Zn₃Ba₅O (space group P4/mmm) by r2SCAN+rVV10 => density 5.30 g/cm³, energy above competing phases 63 meV/atom, cohesive energy 2.81 eV/atom, states at Fermi level 0.59 per eV per atom
TlInS2 (space group C2/c) by r2SCAN+rVV10 => density 5.90 g/cm³, energy above competing phases 35 meV/atom, cohesive energy 3.47 eV/atom
VZrB₄ (110) (space group Pbam) by r2SCAN => surface energy 2.93 J/m²
Ce₂SrO₄ (space group Fd-3m), start: HSE06 by spin-polarised G0W0@HSE06 => margin from the conduction edge up to the lowest empty d level by G0W0 from HSE06 0.29 eV
Bi2Se3 (space group Cmcm) by r2SCAN+rVV10 => density 7.48 g/cm³, energy above competing phases 33 meV/atom, cohesive energy 3.05 eV/atom; vs expt.: Bi2Se3 (R-3m): density = 7.7 g/cm³ (293 K), cohesive energy = 2.62 eV per atom (heats of formation)
Ir₆Ag₄O₁₉ (space group Imm2) by r2SCAN => volume 13.9 Å³ per atom
La5Sn3C (space group P63/mcm), (11-22) surface by r2SCAN => work function 3.11 eV
AlFeTa (space group Cmcm) by r2SCAN => shear modulus 122 GPa, Young's modulus 296 GPa
ZrSc₂O₅ (space group C2/c) by r2SCAN => formation energy -3.76 eV per atom
Sn₂Ca₈Te₉ (space group R-3m) by r2SCAN => density 4.43 g/cm³, energy above competing phases 34 meV/atom, cohesive energy 3.91 eV/atom
AlGa₂Fe₆ (space group C2/m) by r2SCAN => shear modulus 57 GPa, Young's modulus 153 GPa
TaAl₂S₆ (10-11) (space group P-31m) by r2SCAN+D4 => surface energy 0.15 J/m²
Rb8Hg4InSn2VTe16 (space group P-42m) by r2SCAN+rVV10 => formation energy -0.70 eV per atom
GeSi₆C₇ (space group P6₃) by r2SCAN => formation energy -0.20 eV per atom
SnInScS₃ (space group P2₁/m) by r2SCAN+rVV10 => magnetic moment 0.00 μB per atom
KIn(SH)3 (space group R-3) by r2SCAN+rVV10 => bulk modulus 12 GPa